{"compound": "α-cristobalite SiO2(101) surface with 2.4 OSi(CH3)3 and 2.4 OH groups per nm²", "system": "C atom (in a molecule with no bond to the surface; bonded to 2 H, C and Si) of intact adsorbed Si(nPr)(OMe)3, coverage 0.61 per nm²", "method": "HSE06 ΔSCF on r2SCAN+rVV10 geometries", "remark": "not checked against measurements; one of several forms of this termination", "core-level C 1s binding-energy shift (relative to C bonded to 2 H, C and Si in gaseous Si(nPr)(OMe)3) [eV]": -0.31}